DFT results

With r2SCAN, we obtain for AgZn3(CO3)4 [C2] an effective electron mass at 3° to the a direction of 2.5 mₑ and an electron effective mass m<sub>e</sub>* at 3° from the (001) normal of 27 mₑ.

With r2SCAN, we obtain for SrPdF4 [I4/mcm] a m<sub>e</sub>* in the ab plane of 3.4 mₑ and an electron effective mass m<sub>e</sub>* along the c direction of 1.3 mₑ.

With r2SCAN, we obtain for Sr2Cu2ZnO2S2 [I4/mmm] a m<sub>e</sub>* in the ab plane of 0.25 mₑ and an electron effective mass m<sub>e</sub>* along the c direction of 0.23 mₑ.

With r2SCAN, we obtain for CaZr(SO<sub>4</sub>)<sub>3</sub> [R3c] a m<sub>e</sub>* in the ab plane of 5.5 mₑ and an electron effective mass m<sub>e</sub>* along the c direction of 4.1 mₑ.

With r2SCAN, we obtain for BaTeO3 [P21/c] a conduction-band effective mass 14° off the bc-plane normal of 1.1 mₑ, an electron effective mass in a direction tilted 14 degrees from the c axis of 1.5 mₑ and an electron effective mass along the b axis of 4.6 mₑ.

Calculations on K<sub>2</sub>AuTlO [P2<sub>1</sub>/m] with r2SCAN+rVV10 yield an electron effective mass along the b axis of 0.18 mₑ, an electron effective mass along a direction 16° from [101] of 0.90 mₑ and an electron effective mass along a direction 18° from [10−1] of 5.4 mₑ.

With r2SCAN+rVV10, we obtain for Ba<sub>4</sub>AsH<sub>5</sub> [C2/m] an electron effective mass m<sub>e</sub>* at 8° from the (001) normal of 0.83 mₑ, an electron effective mass along the b axis of 0.90 mₑ and an effective electron mass at 8° to the a direction of 1.6 mₑ.

With r2SCAN+U, we obtain for NaSr<sub>3</sub>CoO<sub>6</sub> [R-3c] a m<sub>e</sub>* in the ab plane of 6.1 mₑ and an electron effective mass m<sub>e</sub>* along the c direction of 6.1 mₑ.